Crystal & Space group & System & Method & Remark & Result \\
\hline
amorphous In-Ga-Zn oxide (In:Ga:Zn = 2:2:1) & - & O atom (bonded to 2 In, 1 Ga and 1 Zn at 2.00 to 2.17 Å), defect-free, quenched sample 5 & r2SCAN with semicore states & such values missed their lab check; a learned potential made the glass & quadrupole coupling C_Q of ¹⁷O 1.52 MHz \\
bare (110)-oriented tungsten surface & - & C atom (in C8H24N4Ta; bonded to 3 H and N; C-N 1.47 Å; one of 6 alike) of reacted Ta(NMe2)5 (split into C8H24N4Ta (on W) and C2H6N (on W)), coverage 0.88 × 10¹⁴ cm⁻² & RPBE ΔSCF on r2SCAN+rVV10 geometries & not checked against measurements; other products may be lower & core-level C 1s binding-energy shift (relative to C bonded to 3 H and N in gaseous Ta(NMe2)5, after adding the adsorbate-free surface's work function) -0.51 eV \\
alpha-cristobalite SiO$_2$ (101) surface, single silanol coverage 4.9 /nm² & - & reaction O-SiMe3* + MgCp2 → O-Mg(C5H5)* + Si(C5H5)Me3 (inhibitor's displacement; following O-H* + SiMe3(NMe2) → O-SiMe3* + HNMe2; the grafted Si is bonded to one O of the surface), 1.63 nm² slab cell & rev-vdW-DF2//r2SCAN+rVV10 & not checked against measurements & activation barrier (from the adsorbed state) 2.28 eV; transition-state energy (relative to the separated reactants) 1.54 eV; reverse barrier (from the adsorbed products) 1.82 eV; overall barrier (largest rise from any state to a later one, desorption included) 2.28 eV \\
P21/c HfO$_2$ co-doped with 6.25% Al and 6.25% Y on the cation sublattice, charge-compensated by vacancies on 3.12% of O sites & - & zero external stress, random alloy modelled by one Hf$_{28}$Al$_2$Y$_2$O$_{62}$ SQS & r2SCAN & - & mean static permittivity (at fixed strain) 17.2; lowest principal static permittivity (at fixed strain) 15.1; middle principal static permittivity (at fixed strain) 17.8; highest principal static permittivity (at fixed strain) 18.8 \\
gaseous ZrOBr⁻ & - & singlet, anion of: bromooxozirconium & ωB97X-D3(BJ) & - & harmonic wavenumber (mode 1 of 3 in ascending order) 133 cm-1; harmonic wavenumber (mode 2 of 3 in ascending order) 242 cm-1; harmonic wavenumber (mode 3 of 3 in ascending order) 936 cm-1 \\
O-substituted wurtzite AlN (anion-site fraction 6.25%) with compensating cation vacancies (cation-site fraction 2.08%) & - & Al$_{47}$N$_{45}$O$_3$ supercell, 0% biaxial strain in the (0001) film plane & r2SCAN+rVV10 & this method missed its lab check & electromechanical coupling kt² 6.8 % \\
Si substituting for Sc at the Σ5 (210)[001] symmetric tilt grain boundary in L1_2-Al$_3$Sc & - & Γ = 1/1.12 atoms/nm² & PBEsol & not checked against measurements & Rice-Wang change in the work of separation per solute atom (negative if embrittling) (solute at its most stable site on either fracture surface) -0.29 eV \\
amorphous InGaZnO4 & - & O atom (bonded to 2 In and 1 Ga; 2.10 Å from the defect) at interstitial H (charge -1; as a hydroxyl; nearest metals Ga at 2.7 Å, In at 2.8 Å, In at 2.8 Å, Zn at 2.9 Å and In at 2.9 Å) & HSE06 on r2SCAN geometries & such values missed their lab check; a learned potential made the glass; it may ionize in a larger cell; metals trap two of the electrons, and in HSE06 such forms are almost never as stable as charge +1 & quadrupole coupling C_Q of ¹⁷O 5.15 MHz \\
InAl$_7$N$_8$ & Cm, #8 & Sb at the Al position, alloy with ordered site occupancy, 2a crystallographic site with 4 adjacent nitrogen atoms, 1.91 Å away on average, μ$_i$ set to the energy per atom of each pure element & rev-vdW-DF2 with HSE06 band edges & not checked against measurements & formation energy with Fermi level in mid gap 5.64 eV; most stable charge with Fermi level in mid gap 2 e \\
near-surface H out-diffusion in Al(111) & - & 2.0 H/nm², most stable site at depth 2.15–4.3 Å → most stable subsurface site at depth ≤ 2.15 Å, no tunneling correction & rev-vdW-DF2 + harmonic transition-state theory & - & log10 of the rate constant in s⁻¹ (200 °C) 9.9; log10 of the rate constant in s⁻¹ (300 °C) 10.4; log10 of the rate constant in s⁻¹ (400 °C) 10.9 \\
B-Ta2O5 & C2/c & interstitial Si & r2SCAN & - & Bader charge of the Si atom (defect charge +4) 3.33 e \\
zinc-blende GeSi & F$\bar{4}$3m, #216 & Ta at the Si position, ordered supercell, defect charge +1, Ta displaced from the lattice site, akin to a vacancy–interstitial complex & PBEsol & from a small supercell, whose images affect the defect strongly; the force constants are rough & stretching force constant between Ta and Si (the nearest Si among the neighbors of Ta and of its starting site) 8.6 eV/Å²; stretching force constant between Ta and Si (the 2nd to 3rd nearest Si among the neighbors of Ta and of its starting site) 6.2 eV/Å²; stretching force constant between Ta and Ge (the 2 nearest Ge among the neighbors of Ta and of its starting site) 5.7 eV/Å²; stretching force constant between Ta and Ge (the 3rd nearest Ge among the neighbors of Ta and of its starting site) 5.7 eV/Å²; stretching force constant between Ta and Ge (the 4th to 6th nearest Ge among the neighbors of Ta and of its starting site) 2.0 eV/Å²; stretching force constant between Ta and Ge (the 7th nearest Ge among the neighbors of Ta and of its starting site) 0.4 eV/Å² \\
an isolated pair of neutral P and Rb atoms & - & lowest electronic state found, head-on collision, by centre-of-mass energy & scalar-relativistic LDA & not checked against measurements & distance of closest approach (at 1 eV) 2.039 Å; distance of closest approach (at 3 eV) 1.838 Å; distance of closest approach (at 10 eV) 1.574 Å; distance of closest approach (at 30 eV) 1.321 Å; distance of closest approach (at 100 eV) 1.034 Å; distance of closest approach (at 300 eV) 0.756 Å \\
monoclinic ZrO2 & P21/c & Cl on O's site next to a vacancy of O, charge -2, spin 1/2, on the O site with 4 Zr at a mean 2.21 Å and the O site with 3 Zr at a mean 2.09 Å, about C1 symmetry, nucleus: Zr with 6 O at 2.10 to 2.30 Å, with the most spin & PBEsol on HSE06 geometries & hardly checked against measurements for such a metal; the orbital term is left out, and may be large; the isotropic part lacks core polarization & axial ⁹¹Zr hyperfine coupling b (A∥ = a + 2b) 5.21 MHz \\
corundum (aluminum oxide) & - & Ca at the Al position, spin state with total moment 2 μB for defect charge +1 and 1 μB for defect charge 0 & DD-r2SCAN + one-dimensional multiphonon theory with HSE06 coupling & from an extrapolated curve; such values missed their lab check badly, and real capture can be far faster & direct multiphonon capture cross-section at 300 K (hole capture at charge 0) 1.4e-14 cm² \\
H–La pair (neutral atoms, isolated) & - & lowest-energy state found, zero impact parameter, as a function of c.m. collision energy & scalar-relativistic Hartree-Fock & not checked against measurements & distance of closest approach (at 1 eV) 1.439 Å; distance of closest approach (at 3 eV) 1.313 Å; distance of closest approach (at 10 eV) 1.085 Å; distance of closest approach (at 30 eV) 0.843 Å; distance of closest approach (at 100 eV) 0.583 Å; distance of closest approach (at 300 eV) 0.3748 Å \\
gas-phase dissociation GeMe3(NEt2) → GeMe3 + NEt2 & - & - & B2GP-PLYP-D3(BJ)//ωB97X-D3(BJ) & not checked against measurements & bond dissociation energy at 0 K 3.25 eV \\
SiO$_2$/Si$_{0.75}$Ge$_{0.25}$(001) strained to Si & - & Si atom (bonded to 1 H at 1.47 Å and 3 O at 1.61 to 1.64 Å; 3.6 Å into the amorphous SiO2 from the interface) in a stack & HSE06 ΔSCF & atoms' shifts narrowly missed their lab check; one small model of the interface; the alloy is an ordered stand-in; the frozen core made Si's shifts 12% too large in test molecules; includes this model's interface dipole & core-level Si 2p binding-energy shift (relative to the mean line inside the Si0.75Ge0.25) 3.64 eV \\
SiBr$_4$ on the Si(100)-(2×1):H surface, one H on every dimer atom & - & coverage 0.85 × 10¹⁴ cm⁻², molecular state & ωB97M-V//r2SCAN+rVV10 & not checked against measurements & adsorption energy (negative if bound) -0.47 eV \\
Al$_{0.83}$Sc$_{0.17}$N (wurtzite), Gd content 2.08% of cation sites & - & fully relaxed, one Al$_{39}$Sc$_8$GdN$_{48}$ SQS, uniform switching through the layered hexagonal (P6_3/mmc) structure & LDA & - & spontaneous polarization (half the charge switched along c) 123.1 μC/cm² \\
gas-phase electron–TaOCl$_2$ collision process yielding the TaOCl⁺ fragment ion, a neutral Cl atom and 2 free electrons & - & - & ωB97M-V//ωB97X-D3(BJ) & not checked against measurements & thermochemical threshold energy at 0 K 13.22 eV \\
Ru_Mo defect in a free-standing 2H-MoSe$_2$ monolayer & - & - & r2SCAN+rVV10 with spin–orbit coupling & such values missed their lab check & transition level above valence band (0/-1) 1.47 eV; transition level below conduction band (0/-1) -0.01 eV; transition level relative to the vacuum level (0/-1) -4.01 eV \\
gas-phase dissociative electron attachment e⁻ + SnMeCl2 → SnCl2 + CH3⁻ & - & - & CCSD(T)//ωB97X-D3(BJ) & not checked against measurements & thermochemical threshold energy at 0 K 0.86 eV \\
Al-terminated RuAl(100): AlH$_2$(N(CH$_3$)$_2$)* -> AlH(N(CH$_3$)$_2$)* + H* & - & - & rev-vdW-DF2 & - & Al-H distance in the transition state (breaking bond) 3.67 Å; magnitude of the transition state's imaginary frequency (rigid slab) 207 cm-1; net Bader charge on the adsorbate in the transition state -1.61 e; zero-point correction to the forward barrier -0.07 eV \\